DFT results

Formula	System	Functional	Remark	Result
amorphous InGaZnO4 of low density (4.75 g/cm³)	O atom (bonded to 1 In and 2 Ga at 1.83 to 2.10 Å) (the higher in coupling of 2 such), defect-free, quenched sample 6	LAK on r2SCAN geometries	such values missed their lab check; a learned potential made the glass	oxygen-17 quadrupolar coupling C_Q 4.96 MHz
non-crystalline In–Ga–Zn oxide with [In]:[Ga]:[Zn] = 2:1:1	O atom (bonded to 3 In and 1 Ga; to 2 In and 1 Ga without the defect; 2.56 Å from the defect) at an O vacancy (charge +2; the missing O was bonded to 1 In and 2 Ga; nearest metals In at 2.0 Å, Ga at 2.6 Å, Ga at 2.7 Å, Zn at 3.1 Å and Zn at 3.3 Å)	r2SCAN	such values missed their lab check; a learned potential made the glass	oxygen-17 quadrupolar coupling C_Q 2.82 MHz; quadrupolar asymmetry parameter η_Q 0.60
non-crystalline In–Ga–Zn oxide with [In]:[Ga]:[Zn] = 3:1:1	O atom (bonded to 3 In and 1 Zn; 3.29 Å from the defect) at an O vacancy (charge 0; the missing O was bonded to 2 In and 2 Zn; nearest metals In at 1.8 Å, Zn at 2.0 Å, Zn at 2.1 Å, In at 2.4 Å and Zn at 3.2 Å)	LAK on r2SCAN geometries	such values missed their lab check; a learned potential made the glass	oxygen-17 quadrupolar coupling C_Q -2.06 MHz
non-crystalline In–Ga–Zn oxide with [In]:[Ga]:[Zn] = 1:3:2	O atom (bonded to 3 Ga at 1.86 to 1.89 Å) (the higher in coupling of 2 such), non-defective cell, melt-quench realization 4	r2SCAN with semicore states	such values missed their lab check; a learned potential made the glass	oxygen-17 quadrupolar coupling C_Q 6.24 MHz
non-crystalline In–Ga–Zn oxide with [In]:[Ga]:[Zn] = 4:1:1	O atom (bonded to 4 In; 3.13 Å from the defect) at interstitial H (charge -1; as a hydroxyl; nearest metals Zn at 2.3 Å, In at 2.5 Å, In at 2.6 Å, In at 2.6 Å and In at 2.8 Å)	r2SCAN	such values missed their lab check; a learned potential made the glass; it may ionize in a larger cell; metals trap two of the electrons, and in HSE06 such forms are almost never as stable as charge +1	oxygen-17 quadrupolar coupling C_Q -1.76 MHz; quadrupolar asymmetry parameter η_Q 0.69
a-InGaO (In:Ga = 1:5)	O atom (bonded to 3 Ga; 2.60 Å from the defect) at an O vacancy holding one H (charge +1; as H on metal; the missing O was bonded to 3 Ga; nearest metals Ga at 1.8 Å, Ga at 2.2 Å, Ga at 2.3 Å, Ga at 2.8 Å and Ga at 3.4 Å)	LAK on r2SCAN geometries	such values missed their lab check; a learned potential made the glass	oxygen-17 quadrupolar coupling C_Q 3.67 MHz
a-InGaO (In:Ga = 3:1)	O atom (bonded to 3 In and 1 Ga at 1.96 to 2.33 Å), non-defective cell, melt-quench realization 2	HSE06 on r2SCAN geometries	such values missed their lab check; a learned potential made the glass	oxygen-17 quadrupolar coupling C_Q 2.90 MHz
amorphous Ga-Zn oxide (Ga:Zn = 1:1)	O atom (of a hydroxyl; neighbours Ga at 1.86 Å (which has 4 O), Zn at 2.14 Å (5 O); H at 0.979 Å; 0.98 Å from the defect) at interstitial H (charge -1; as a hydroxyl; nearest metals Ga at 2.3 Å, Zn at 2.5 Å, Zn at 2.8 Å, Zn at 2.9 Å and Zn at 3.0 Å)	LAK on r2SCAN geometries	such values missed their lab check; a learned potential made the glass; metals trap two of the electrons, and in HSE06 such forms are almost never as stable as charge +1; includes a lasting rearrangement of the glass	oxygen-17 quadrupolar coupling C_Q 6.68 MHz; quadrupolar asymmetry parameter η_Q 0.76